When the (10-10) face of hexagonal Sc3Mg2Pd3 in #193 is calculated with DFT (r2SCAN), the surface energy per unit area is 1.21 J/m2.
We ran DFT (r2SCAN) on the (001) face of tetragonal Ag2CdSiO4 in #82 and found that its surface energy per unit area is 0.62 J/m2.
When the (111) face of monoclinic Cu2Ta4O11 in #15 is calculated with DFT (r2SCAN), the surface energy per unit area is 1.18 J/m2.
When the (110) face of monoclinic InGa2AlO6 in #15 is calculated with DFT (r2SCAN), the surface energy per unit area is 1.13 J/m2.
We ran DFT (r2SCAN) on the (10-12) surface of ZnTaO3 in P-31m and found that its surface energy per unit area is 0.68 J/m2.
We ran r2SCAN+U on the (11-20) face of trigonal HfVBr6 in #162 and found that its surface energy per unit area is 0.03 J/m2.
We ran DFT (r2SCAN) on the (121) face of tetragonal Cd4BeTe5 in #82 and found that its surface energy per unit area is 0.40 J/m2.
When the (001) face of carbon tetrafluoride phase II is calculated with r2SCAN+rVV10, the surface energy per unit area is 0.09 J/m2.
When the (111) face of monoclinic La2NiRhO6 in #14 is calculated with DFT (r2SCAN), the surface energy per unit area is 1.34 J/m2.
When the (11-20) face of rhombohedral Tl3AsSe3 (thallium arsenic selenide) in #160 is calculated with r2SCAN+rVV10, the surface energy per unit area is 0.38 J/m2.
We ran DFT (r2SCAN) on the (11-20) face of hexagonal Y6CoBi2 in #189 (NM calculation) and found that its surface energy per unit area is 0.86 J/m2.
When the (100) face of orthorhombic BaSrZr2O6 in #65 is calculated with DFT (r2SCAN), the surface energy per unit area is 1.19 J/m2.
When the (20-1) face of monoclinic Cu2MgGeTeSe3 in #8 is calculated with DFT (r2SCAN) (remark: may be polar), the surface energy per unit area is 0.45 J/m2.
When the (100) face of orthorhombic Tl2Cu2SnTe4 in #72 is calculated with DFT (r2SCAN), the surface energy per unit area is 0.18 J/m2.
We ran DFT (r2SCAN) on the (11-22) face of hexagonal Y10Ga3Bi3 in #189 and found that its surface energy per unit area is 0.99 J/m2.
We ran DFT (r2SCAN) on the (001) face of tetragonal Ga2AlP3 in #119 and found that its surface energy per unit area is 1.23 J/m2.
We ran DFT (r2SCAN) on the (10-12) surface of Cu5In in P-62m and found that its surface energy per unit area is 1.38 J/m2.
When the (010) face of monoclinic In2Si2O7 (indium disilicate) in #14 is calculated with DFT (r2SCAN), the surface energy per unit area is 1.08 J/m2.
We ran r2SCAN+rVV10 on the (110) surface of TaW3 in Immm and found that its surface energy per unit area is 4.16 J/m2.
When the (0001) face of trigonal NiTiTeO6 in #163 is calculated with r2SCAN+U, the surface energy per unit area is 0.68 J/m2.
We ran DFT-PBEsol on the (001) face of monoclinic Ag2SiS3 in #14 and found that its surface energy per unit area is 0.20 J/m2.
We ran DFT (r2SCAN) on the (001) face of tetragonal NbNi5Cu2 in #139 (NM calculation) and found that its surface energy per unit area is 1.93 J/m2.
When the (100) face of tetragonal Ba4LaO5 in #79 is calculated with r2SCAN+rVV10, the surface energy per unit area is 0.68 J/m2.
When the (131) surface of Mn3Fe13 in Amm2 is calculated with DFT (r2SCAN), the surface energy per unit area is 2.35 J/m2.
We ran DFT (r2SCAN) on the (24-1) face of monoclinic Sc6Zr2N in #15 and found that its surface energy per unit area is 1.40 J/m2.
When the (101) face of orthorhombic Zr3N4 (zirconium(IV) nitride) in #62 is calculated with r2SCAN+rVV10, the surface energy per unit area is 2.00 J/m2.
We ran DFT (r2SCAN) on the (111) face of tetragonal Sc4CoPt in #97 and found that its surface energy per unit area is 1.40 J/m2.
We ran DFT-PBEsol on the (201) face of orthorhombic ordered Zr0.25Ti0.75N in #65 and found that its surface energy per unit area is 1.47 J/m2.
When the (114) face of tetragonal BeZnSn2As4 in #82 is calculated with r2SCAN+rVV10, the surface energy per unit area is 0.97 J/m2.
We ran DFT (r2SCAN) on the (110) face of cubic Ca4Rh3 in #220 (remark: perhaps lowered by a distortion) and found that its surface energy per unit area is 0.31 J/m2.
We ran r2SCAN+rVV10 on the (111) face of orthorhombic HfZr2N4 in #62 and found that its surface energy per unit area is 2.12 J/m2.
We ran DFT (r2SCAN) on the (110) face of tetragonal CrTaO4 (chromium tantalate) in #109 and found that its surface energy per unit area is 1.45 J/m2.